Simulation summary

* orthorhombic Sr₂PdO₃ (Immm): r²SCAN+rVV10 calculated density 6.13 g/cm3, E_hull (compound itself excluded from the hull) -39 meV/atom, cohesion energy 5.15 eV/atom; vs measured: density = 6.06 g/cm³ (X-ray density, X-ray powder diffraction)